Simulation summary

Within r2SCAN, HfNb5Mo4 (P4/mmm) is found to have an orbital-resolved DOS at E$_{F}$ for Hf 5d (eV⁻¹ per Hf atom) of 1.13, an orbital-resolved DOS at E$_{F}$ for Nb 4d (eV⁻¹ per Nb atom) of 0.78 and an orbital-resolved DOS at E$_{F}$ for Mo 4d (eV⁻¹ per Mo atom) of 0.73.